DFT results

1. Mn₇TiGe₄ (#12): DFT-LDA (remark: doubtful: it includes the strain energy of another functional's geometry) mixing energy relative to Mn₂Ge and Ti₂Ge in the I4/mmm structure -8.855 meV per atom